{"formula": "gaseous MoCpH(CO)2", "case": "name: dicarbonyl(cyclopentadienyl)hydridomolybdenum", "xc": "binary-encounter-Bethe (BEB) theory on Hartree-Fock orbitals with an ωB97M-V threshold", "remark": "not checked against measurements; Hartree-Fock's electronic state may differ from DFT's; a ground state's spin is unsure", "total electron ionization cross section at 8 eV [Å²]": 0.127, "total electron ionization cross section at 10 eV [Å²]": 0.800, "total electron ionization cross section at 12 eV [Å²]": 2.08, "total electron ionization cross section at 15 eV [Å²]": 4.02, "total electron ionization cross section at 20 eV [Å²]": 7.99, "total electron ionization cross section at 30 eV [Å²]": 14.5}
{"formula": "gaseous AlH(NEtMe2)", "case": "name: (ethyldimethylamine)hydridoaluminium", "xc": "binary-encounter-Bethe (BEB) theory on Hartree-Fock orbitals with an ωB97M-V threshold", "remark": "not checked against measurements", "total electron ionization cross section at 8 eV [Å²]": 1.06, "total electron ionization cross section at 10 eV [Å²]": 2.32, "total electron ionization cross section at 12 eV [Å²]": 3.39, "total electron ionization cross section at 15 eV [Å²]": 4.98, "total electron ionization cross section at 20 eV [Å²]": 8.38, "total electron ionization cross section at 30 eV [Å²]": 13.2}